Calculated properties

r2SCAN gives Be on In's site next to P on In's site in zinc-blende InP (space group F-43m) (charge +1) a Q_P (Bader, single atom at r = 1.2 Å from the defect centre) of -0.63 e, a Q_P (Bader, single atom at r = 2.1 Å from the defect centre) of 0.05 e, an average Bader charge of 2 P atoms 3.0 Å from the defect center (lower-valued of 2 types at that distance) of -1.06 e, a Bader charge of one P atom 3.0 Å from the defect center (higher value of the 2 types at that distance) of -0.55 e, a Q_P (Bader, single atom at r = 3.1 Å from the defect centre) of -0.55 e and a q_Bader(In) averaged over 2 atoms 3.4 Å from the defect center of 0.82 e.